DFT results

Ba2PtZn (space group Amm2) (on the lattice of Sr2PtZn) was studied in DFT-HSE06, where its theoretical band gap equals 0.00 eV.

Ta4Zr2C3 (space group P31m) (on the lattice of Ta4Nb2C3) was studied in DFT-r2SCAN, where its density of states within about 0.2 eV of the Fermi level equals 0.647 states/eV per atom.

Within vdW-DF-C09, BaAgGe3 (space group I4mm) (remark: doubtful: it includes the strain energy of another functional's geometry) is found to have an energy of formation of -0.44 eV/atom.

Within DFT-PBEsol, Rh2Cu3 (space group R-3m) is found to have an elastic constant C13 of 120.7 GPa, an elastic constant C33 of 291.6 GPa, an elastic constant C44 of 59.64 GPa, a largest spin moment on one atom of 0.614 μB, a Drude plasma energy (mean over directions) of 4.254 eV and a Drude plasma energy (in the basal plane) of 4.011 eV.

LaZr3N4 (space group Cmmm) was studied in DFT-PBEsol, where its density of states within about 0.2 eV of the Fermi level equals 0.289 states/eV per atom, its shear modulus (Hill average) equals 133.8 GPa, its Young's modulus (Hill average) equals 335.4 GPa, its Poisson's ratio (Hill average) equals 0.253, its longitudinal speed of sound in a polycrystal equals 7.377 km/s and its transverse speed of sound in a polycrystal equals 4.240 km/s.

Within TASK, Sr2CdO3 (space group Immm) is found to have a mean electron mass of 0.46 m_e.

Mg2CuAlSe4 (space group I-42m) (+1.5% biaxial strain in the (100) plane) was studied in DFT-HSE06, where its theoretical band gap equals 2.68 eV.

GeC2N2S2 (space group P-1) was studied in DFT (LDA) (remark: doubtful), where its hole mass (harmonic mean over directions) equals 1.127 m_e.